Calculated properties

Calculations on vanadium palladium nickel germanide (VPd$_2$NiGe$_2$) (P2$_1$/m, monoclinic) with PBEsol yield a volume per atom of 13.8 A^3/atom.